First-principles data

formula  system  functional  remark  result
Y,Ta-codoped polar orthorhombic HfO2 (Pca2₁) with 6.25% Y and 6.25% Ta on the cation sites  (001) thin film, in-plane biaxial strain -2%, one Hf28Y2Ta2O64 quasirandom supercell, homogeneous ferroelectric switching with the path passing through the tetragonal polymorph  r2SCAN+rVV10  -  average volume per cation in the transition-state structure 32.44 Å3; computed electronic band gap (at the transition state) 4.3 eV
ZrO2 (Pca2₁)  (101) thin film, 0% biaxial misfit strain, collective polarization reversal passing through the tetragonal structure  r2SCAN+rVV10  -  average volume per cation in the transition-state structure 33.89 Å3; computed electronic band gap (at the transition state) 4.7 eV
Mg,Ta-codoped polar orthorhombic HfO2 (Pca2₁) with 6.25% Mg and 12.5% Ta on the cation sites  zero stress, one Hf26Ta4Mg2O64 SQS supercell, best unconstrained minimum-energy path found for switching 32 f.u.  r2SCAN+rVV10  the saddle is unconfirmed  average volume per cation in the transition-state structure 34.72 Å3; computed electronic band gap (at the transition state) 4.5 eV
antipolar orthorhombic (Pbca) ZrO2 with Y on 12.5% of the cation sites, Ge on 6.25% of the cation sites and compensating vacancies on 3.12% of the O sites  stress-free, one quasi-random Zr26Y4Ge2O62 cell  r2SCAN+rVV10  -  volume per cation 34.15 Å3
h-BN-like GaN with 16.7% In substitution on the cation sublattice, layers constrained to be planar  +3% biaxial strain relative to the wurtzite phase's (0001) plane, one Ga40In8N48 SQS cell  r2SCAN+rVV10  -  volume per cation 23.38 Å3; c/a ratio 1.458; average in-plane stress (positive = tensile, negative = compressive) -4.0 GPa
polar orthorhombic HfO2 (space group 29) with cation-site Y at 12.5% and compensating O vacancies on 3.12% of the O sublattice  epitaxial constraint: polar phase (111), biaxial strain 0%, orientation of lowest energy for this phase, 1 SQS, Hf28Y4O62  r2SCAN+rVV10  -  volume per cation 33.92 Å3; average in-plane stress (positive = tensile, negative = compressive) 0.5 GPa
polar orthorhombic (Pca21) ZrO2 with Zn on 3.12% of the cation sites and compensating vacancies on 1.56% of the O sites  (001) film at 0% biaxial strain, one quasi-random Zr31ZnO63 cell, lowest unconstrained path found for polarization reversal in 32 formula units  r2SCAN+rVV10  -  average volume per cation in the transition-state structure 33.94 Å3; computed electronic band gap (at the transition state) 4.3 eV
antipolar orthorhombic (Pbca) ZrO2 with La on 6.25% of the cation sites and Ta on 6.25% of the cation sites  clamped to the polar phase's (001) plane at +2% biaxial strain, in its own lowest orientation, one quasi-random Zr28La2Ta2O64 cell  r2SCAN+rVV10  -  volume per cation 34.94 Å3; average in-plane stress (positive = tensile, negative = compressive) 7.3 GPa
polar orthorhombic Hf0.75Zr0.25O2 (space group 29) with cation-site Sr at 3.12% and compensating O vacancies on 1.56% of the O sublattice  zero stress, single Hf23Zr8SrO63 SQS, homogeneous polarization switching via Pbcm, O ions crossing the cation planes  r2SCAN+rVV10  -  average volume per cation in the transition-state structure 32.82 Å3; computed electronic band gap (at the transition state) 3.9 eV
tetragonal (P42/nmc) Hf0.5Zr0.5O2 with C on 1.56% of the anion sites and compensating vacancies on 1.56% of the O sites  stress-free, one quasi-random Hf16Zr16CO62 cell  r2SCAN+rVV10  -  volume per cation 33.35 Å3
Ca-Ti co-doped wurtzite Al0.75Sc0.25N with 8.33% Ca and 8.33% Ti on the cation sites  zero stress, one Al28Sc12Ti4Ca4N48 SQS supercell, best unconstrained minimum-energy path found for switching 48 f.u.  r2SCAN+rVV10  -  average volume per cation in the transition-state structure 23.78 Å3; c/a at the transition state 1.478; computed electronic band gap (at the transition state) 2.1 eV
layered hexagonal (held flat) Zn0.67Mg0.33O with La on 8.33% of the cation sites and compensating vacancies on 4.17% of the cation sites  stress-free, one quasi-random Zn26Mg16La4O48 cell  r2SCAN+rVV10  -  volume per cation 23.40 Å3; c/a ratio 1.248
wurtzite ZnO with 16.7% Co on the cation sublattice  zero stress, single Zn40Co8O48 SQS, homogeneous polarization switching via the nonpolar h-BN-like phase  r2SCAN+rVV10  an electronic state is unsure  average volume per cation in the transition-state structure 22.38 Å3; c/a at the transition state 1.297
wurtzite AlN with 8.33% Fe on the cation sublattice  zero stress, one Al44Fe4N48 SQS supercell, best unconstrained minimum-energy path found for switching 48 f.u.  r2SCAN+rVV10  -  average volume per cation in the transition-state structure 21.39 Å3; c/a at the transition state 1.619; computed electronic band gap (at the transition state) 1.6 eV
Al:Hf0.75Zr0.25O2 in the antipolar Pbca phase, 12.5 cation% Al, with compensating V_O on 3.12% of O sites  zero stress, one Hf21Zr7Al4O62 special quasirandom structure (SQS)  r2SCAN+rVV10  -  volume per cation 32.66 Å3
Ca,Nb-codoped polar orthorhombic HfO2 (Pca2₁) with 6.25% Ca and 12.5% Nb on the cation sites  no applied stress, Hf26Nb4Ca2O64 quasirandom supercell (one configuration), homogeneous reversal via polar-spacer layer interchange  r2SCAN+rVV10  another path to the same state is lower  average volume per cation in the transition-state structure 35.31 Å3; computed electronic band gap (at the transition state) 3.7 eV
rock salt ZnS with Ca on 41.7% of the cation sites  stress-free, one quasi-random Zn28Ca20S48 cell  r2SCAN+rVV10  -  volume per cation 39.68 Å3
HfO2 (polar orthorhombic, Pca2_1) with Mg on 3.12% of cation sites and O-site vacancies of which 1.56% of O sites are compensating and 3.12% uncompensated  zero stress, one Hf31MgO61 special quasirandom structure (SQS)  r2SCAN+rVV10  -  volume per cation 32.96 Å3; average anion off-centring along the polar direction, relative to the fluorite sites 0.279 Å
polar orthorhombic Hf0.5Zr0.5O2 (space group 29) with cation-site Ag at 6.25% and compensating O vacancies on 4.69% of the O sublattice  zero stress, single Hf15Zr15Ag2O61 SQS, homogeneous polarization switching via the tetragonal phase  r2SCAN+rVV10  the tetragonal structure is distorted  average volume per cation in the transition-state structure 33.75 Å3; computed electronic band gap (at the transition state) 3.0 eV
polar orthorhombic (Pca21) Hf0.5Zr0.5O2 with Ti on 12.5% of the cation sites  (111) thin film, in-plane biaxial strain +2%, one Hf14Zr14Ti4O64 quasirandom supercell, homogeneous ferroelectric switching with the path passing through the tetragonal polymorph  r2SCAN+rVV10  -  average volume per cation in the transition-state structure 33.62 Å3; computed electronic band gap (at the transition state) 3.5 eV